Calculated properties

## Bi2Se in P-3m1
r²SCAN+rVV10 results
ΔH_f: -0.24 eV per atom

## MgZrBi in P4/nmm
PBEsol results
ΔH_f: -0.41 eV per atom

## pentavanadium trisilicide in I4/mcm, tetragonal
r2SCAN results
ΔH_f: -0.59 eV per atom
measured: formation enthalpy -115 kcal/mol, or -0.623 eV/atom (tetragonal, 298 K)

## ZnCoF₆ in R3̄, rhombohedral
HSE06 results
ΔH_f: -2.00 eV per atom